First-principles data

Calculations on the O-Hf pair (Oᵢ–Hf_Zr) in monoclinic zirconia (space group P2₁/c) with HSE06 hybrid DFT yield a metastable (-/2-) charge transition level above the VBM of 2.04 eV and a metastable (-/2-) charge transition level below the CBM of 3.17 eV.
Calculations on the La-C pair (La_Hf–C_O) in monoclinic hafnium oxide (space group P2₁/c) with r2SCAN meta-GGA (remark: the host may rearrange around C_O–La_Hf(+5); C_O–La_Hf(+5) may not be converged) yield a metastable (5+/4+) charge transition level above the VBM of 2.08 eV.
Calculations on the vacancy-Nb pair (V_O–Nb_Sn) in rutile tin dioxide with PBE0 yield a metastable (3+/2+) charge transition level above the VBM of 2.70 eV and a metastable (2+/+) charge transition level above the VBM of 2.63 eV.
Calculations on N on O's site next to a vacancy of Zn in InGaZnO4 (space group P2/m) (an ordered alloy) with r2SCAN meta-GGA (remark: the host may rearrange around N_O–v_Zn(0); N_O–v_Zn can rearrange into a lower defect) yield a metastable acceptor ionization energy (0/-) of 1.58 eV.